{"compound": "Mo2Ni3P", "space_group": "P63/mmc", "system": "-2.25% biaxial strain in the (10-10) plane, other dimensions held", "method": "DFT (LDA)", "N(E) within ~0.4 eV of EF [states/eV per atom]": 0.795}